Simulation summary

When a gas-phase ligand-exchange intermediate (reactants RhCl3 + GeH4, products RhHCl2 + GeH3Cl) (spin singlet, Rh-Cl retained and Rh-H formed, other reacting bonds absent) is calculated with ωB97X-D3(BJ) (remark: a ground state's spin is unsure), the S − ΣS(free reactants) at 298 K, 1 bar is -137.1 J/(mol K).

We ran ωB97X-D3(BJ) on the BCl(OH)2···H2O precursor complex on the gas-phase protolysis pathway to B(OH)3 + HCl (S = 0) and found that its S − ΣS(free reactants) at 298 K, 1 bar is -111.3 J/(mol K) and its Σq_Hirshfeld (atoms of reactant 1) is -0.09 e.